DFT results

Compound; Space group; Functional; Bulk modulus B0 [GPa]
TiAuIn; P63/mmc; HSE06; 127